DFT results

With r²SCAN+D3(BJ), we obtain for YScGaN3 in P3m1 a stiffness matrix element C13 of 100.0 GPa, a stiffness matrix element C33 of 403.7 GPa, a stiffness matrix element C44 of 89.98 GPa, a Poisson's ratio from the Hill-averaged bulk and shear moduli of 0.310, a longitudinal acoustic velocity (polycrystalline average) of 7.385 km s⁻¹ and a polycrystalline transverse sound velocity of 3.876 km s⁻¹.